Simulation summary

NdGdO3 in P3m1 | a learned potential, at 300 K with vibrations, on a structure that the potential relaxed and DFT didn't | V(300 K) from an ML potential including phonons 14.62 Å3/atom
Y2TiOs3Al8 in Cmcm, No. 63 | a learned potential, at 300 K with vibrations, on a structure that the potential relaxed and DFT didn't | V(300 K) from an ML potential including phonons 17.07 Å3/atom
InMo3Te3 in P6_3/m, No. 176 | a learned potential, at 300 K with vibrations, on a structure that the potential relaxed and DFT didn't | V(300 K) from an ML potential including phonons 25.07 Å3/atom
Ni2Si5P7 in Imm2 | a learned potential, at 300 K with vibrations, on a structure that the potential relaxed and DFT didn't | V(300 K) from an ML potential including phonons 17.29 Å3/atom
Sc3Zr3OsSn2 in P-62m, No. 189 | a learned potential, at 300 K with vibrations, on a structure that the potential relaxed and DFT didn't | V(300 K) from an ML potential including phonons 22.05 Å3/atom
LuCo4B4 in P42/n | a learned potential, at 300 K with vibrations, on a structure that the potential relaxed and DFT didn't | V(300 K) from an ML potential including phonons 10.04 Å3/atom
ordered Cs0.5K0.5BaBi in P-3m1, No. 164 | a learned potential, at 300 K with vibrations, on a structure that the potential relaxed and DFT didn't | V(300 K) from an ML potential including phonons 41.15 Å3/atom
CaAgBi in P6_3mc, No. 186 | a learned potential, at 300 K with vibrations, on a structure that the potential relaxed and DFT didn't | V(300 K) from an ML potential including phonons 26.33 Å3/atom
La4In3 in I-43d | a learned potential, at 300 K with vibrations, on a structure that the potential relaxed and DFT didn't | V(300 K) from an ML potential including phonons 32.94 Å3/atom
Li3CoO4 in P-1, No. 2 | a learned potential, at 300 K with vibrations, on a structure that the potential relaxed and DFT didn't | V(300 K) from an ML potential including phonons 8.24 Å3/atom
LuYCo4 in F-43m, No. 216 | a learned potential, at 300 K with vibrations, on a structure that the potential relaxed and DFT didn't | V(300 K) from an ML potential including phonons 15.29 Å3/atom
AgCu3S2 in P2_1, No. 4 | a learned potential, at 300 K with vibrations, on a structure that the potential relaxed and DFT didn't | V(300 K) from an ML potential including phonons 16.05 Å3/atom
Lu2Ni3Zn14 in R-3m | a learned potential, at 300 K with vibrations, on a structure that the potential relaxed and DFT didn't | V(300 K) from an ML potential including phonons 15.01 Å3/atom
Li3NiCoO5 in C2/m, No. 12 | a learned potential, at 300 K with vibrations, on a structure that the potential relaxed and DFT didn't | V(300 K) from an ML potential including phonons 8.02 Å3/atom
LuNi2In in Fm-3m | a learned potential, at 300 K with vibrations, on a structure that the potential relaxed and DFT didn't | V(300 K) from an ML potential including phonons 16.28 Å3/atom
Ca2MgNi3N3 in P-62m, No. 189 | a learned potential, at 300 K with vibrations, on a structure that the potential relaxed and DFT didn't | V(300 K) from an ML potential including phonons 16.52 Å3/atom
Cu4PS in P4/mmm, No. 123 | a learned potential, at 300 K with vibrations, on a structure that the potential relaxed and DFT didn't | V(300 K) from an ML potential including phonons 14.19 Å3/atom
ZnCoO2 in R-3m | a learned potential, at 300 K with vibrations, on a structure that the potential relaxed and DFT didn't | V(300 K) from an ML potential including phonons 9.73 Å3/atom
MgRuAs in P4/nmm | a learned potential, at 300 K with vibrations, on a structure that the potential relaxed and DFT didn't | V(300 K) from an ML potential including phonons 16.98 Å3/atom
Zr5Ga3H in P6_3/mcm, No. 193 | a learned potential, at 300 K with vibrations, on a structure that the potential relaxed and DFT didn't | V(300 K) from an ML potential including phonons 18.03 Å3/atom
Tm3Ga2Ge3 in Cmcm, No. 63 | a learned potential, at 300 K with vibrations, on a structure that the potential relaxed and DFT didn't | V(300 K) from an ML potential including phonons 19.96 Å3/atom
LiCuGa in P-3m1, No. 164 | a learned potential, at 300 K with vibrations, on a structure that the potential relaxed and DFT didn't | V(300 K) from an ML potential including phonons 13.44 Å3/atom
Li2MnZr2Cl12 in P312, No. 149 | a learned potential, at 300 K with vibrations, on a structure that the potential relaxed and DFT didn't | V(300 K) from an ML potential including phonons 22.78 Å3/atom
Mg4Rh6AlP6 in Im-3m, No. 229 | a learned potential, at 300 K with vibrations, on a structure that the potential relaxed and DFT didn't | V(300 K) from an ML potential including phonons 14.61 Å3/atom